Calculated properties

crystal  symmetry  system  functional  result
AgZn₅  Cmmm, No. 65  -1.2% (001) biaxial strain  GGA-PBEsol  density of states within about 0.2 eV of the Fermi level 0.294 states/eV per atom; mean in-plane stress, positive in tension -1.829 GPa
PtNi2Cu3  Amm2  -  GGA-PBEsol  formation energy 0.0 eV per atom
Cd₆S₂Se₃Te  Cm, No. 8  -  DFT-LDA  lowest optical phonon at the zone centre (negative if imaginary) 27.82 cm⁻¹
W₂B₃  Cmcm, No. 63  -  r²SCAN+rVV10  density of states within about 0.2 eV of the Fermi level 0.361 states/eV per atom